Computed values

Calculations on Sr(SH)I (P2₁/m) with the RPA on formation and cohesion (on r2SCAN's orbitals) yield a formation energy from exact exchange plus RPA correlation (EXX+RPA) of -1.41 eV atom⁻¹ and a cohesive energy E_coh from ACFDT-RPA of 3.35 eV atom⁻¹.
With the RPA on formation and cohesion (on r2SCAN's orbitals), we obtain for LaPd2Ga2 (P4/nmm) a formation energy from exact exchange plus RPA correlation (EXX+RPA) of -0.842 eV atom⁻¹.
With the RPA on formation and cohesion (on r2SCAN's orbitals), we obtain for L21 Co₂ZrAl (remark: from ferromagnetic hcp Co and hcp Zr) a formation energy from exact exchange plus RPA correlation (EXX+RPA) of -0.403 eV atom⁻¹.
With the RPA on formation and cohesion (on r2SCAN's orbitals), we obtain for Zr₂ZnC (P6₃/mmc) (remark: from hcp Zr) a formation energy from exact exchange plus RPA correlation (EXX+RPA) of -0.58 eV atom⁻¹.
With the RPA on formation and cohesion (on r2SCAN's orbitals), we obtain for MgSiF6 (R-3) a formation energy from exact exchange plus RPA correlation (EXX+RPA) of -3.57 eV atom⁻¹ and a cohesive energy E_coh from ACFDT-RPA of 4.84 eV atom⁻¹.
With the RPA on formation and cohesion (on r2SCAN's orbitals), we obtain for V3C (Cmcm) a formation energy from exact exchange plus RPA correlation (EXX+RPA) of -0.36 eV atom⁻¹.
With the RPA on formation and cohesion (on r2SCAN's orbitals), we obtain for Ti₃SnO₈ (Cmmm) (remark: from hcp Ti and white Sn) a formation energy from exact exchange plus RPA correlation (EXX+RPA) of -2.86 eV atom⁻¹.
Calculations on LaCu₂Sn₂ (P4/nmm) with the RPA on formation and cohesion (on r2SCAN's orbitals) (remark: from white Sn) yield a formation energy from exact exchange plus RPA correlation (EXX+RPA) of -0.55 eV atom⁻¹.